Simulation summary

crystal	symmetry	system	functional	remark	result
Be₂CdSSe₂	Cmc2₁	-	PBEsol	-	calculated energy gap 2.57 eV
YFeOSe2	C2/m	-	r2SCAN	doubtful	volume per atom 17.5 A^3/atom
Nb₄Mo₃Pt	Pmmm	(001) plane strained biaxially by +4.5%	HSEsol	-	calculated energy gap 0.00 eV
Ba₂LuAsO₆	Fm3̄m	-	r²SCAN0	-	calculated energy gap 6.16 eV
ScAlO₃	P2₁/m	-	AM05	-	electron band mass 2.70 m_0
La₃In₂Al	P3̄m1	-	r²SCAN+SOC	-	volume per atom 30.0 A^3/atom
Pt₂Al₃	I4/mmm	-	PBEsol	-	electronic DOS in a window of about ±0.2 eV centered on the Fermi energy 0.241 states/eV per atom
Mg2NiCu	Fm-3m	-	PET-OMat-S (machine-learned potential)	-	lowest optical-branch frequency at the BZ center (negative for an imaginary mode) 111.5 cm⁻¹
Ba₂SrRuSe₆	R3̄	-	r2SCAN	doubtful	elastic constant C11 64.69 GPa; elastic constant C12 44.04 GPa; elastic constant C13 28.01 GPa; elastic constant C33 36.19 GPa; elastic constant C44 5.68 GPa
Co₃Pt₆Cu₂Ni	C2/m	-	MACE-MPA-0 (machine-learned potential)	-	B0 220 GPa
Cu2ZrBi2	P-3m1	-	HSE12	-	electronic DOS in a window of about ±0.2 eV centered on the Fermi energy 0.261 states/eV per atom
RbLiO	F-43m	-	PBEsol	-	total (electronic + ionic) dielectric constant 39.1
AlAgCu₂	P4mm	-	MACE-MPA-0 (machine-learned potential)	without LO-TO splitting	highest Γ-point phonon frequency 258 cm⁻¹
Sr₂CdPbS₄	P2/m	-	PBEsol	-	calculated energy gap 1.34 eV
AuCrSe₂	R3m	-	HSE12s	-	electron band mass 0.33 m_0
Ta₄NbCN₄	P3m1	-	PBEsol	-	enthalpy of formation -1.13 eV/atom